r2SCAN+rVV10 gives polar orthorhombic (Pca21) ZrO2 with Si on 3.12% of the cation sites and Sn on 3.12% of the cation sites (stress-free, one quasi-random Zr30SiSnO64 cell) (remark: not checked against measurements) a calculated bandgap energy (counting any defect levels) of 4.27 eV.
HSE06 on r2SCAN+rVV10 geometries predicts that Sr,Nb:HfO2, orthorhombic Pbcn, 6.25% Sr + 12.5% Nb on cation sites (σ = 0, single SQS configuration, Hf26Nb4Sr2O64) (remark: not checked against measurements) has a calculated bandgap energy (counting any defect levels) of 4.63 eV.
optB86b-vdW gives a HfS2 monolayer on a polar CuGaP2Se6 monolayer (√3×√3/1×1 supercell, twist angle 30°, polar layer strained to match, its polarization pointing toward HfS2, which is on its Cu side) (remark: not checked against measurements; the polarity is only the starting one, as the polar layer doesn't keep both) a calculated bandgap energy of 0.21 eV.
HSE06 on r2SCAN+rVV10 geometries gives polar orthorhombic (Pca21) HfO2 with Pr on 6.25% of the cation sites and compensating vacancies on 1.56% of the O sites (stress-free, one quasi-random Hf30Pr2O63 cell, uniform polarization reversal with the polar and spacer layers swapping roles) (remark: another path to the same state is lower; 4f levels left out) a calculated bandgap energy (at the transition state) of 5.10 eV.
HSE06 on r2SCAN+rVV10 geometries gives polar orthorhombic (Pca21) HfO2 with Sc on 6.25% of the cation sites and compensating vacancies on 1.56% of the O sites ((111) film at +3% biaxial strain, one quasi-random Hf30Sc2O63 cell, uniform polarization reversal with the polar and spacer layers swapping roles) a calculated bandgap energy (at the transition state) of 5.43 eV.
r2SCAN gives rock salt Al0.75Sc0.25N with Zn on 4.17% of the cation sites and Si on 4.17% of the cation sites (stress-free, one quasi-random Al32Sc12Si2Zn2N48 cell) (remark: the same calculation in HSE06 missed its lab check) a calculated bandgap energy (counting any defect levels) of 2.00 eV.
PBEsol gives orthorhombic antipolar Hf0.5Zr0.5O2 (space group No. 61, Pbca) containing strontium on 3.12% of its cation sites and charge-balancing oxygen vacancies on 1.56% of its O sites (+3% biaxial strain relative to the polar phase's (001) plane, lowest-energy orientation for this phase, one Zr16Hf15SrO63 SQS cell) (remark: not checked against measurements) a calculated bandgap energy (counting any defect levels) of 3.81 eV.
r2SCAN+rVV10 predicts that magnesium and zirconium co-doped Al0.75Sc0.25N, hexagonal BN-like polymorph with planarity enforced, 8.33% and 8.33% of cation sites respectively (σ = 0, single SQS configuration, Al28Sc12Zr4Mg4N48) (remark: the same calculation in HSE06 missed its lab check) has a calculated bandgap energy (counting any defect levels) of 1.70 eV.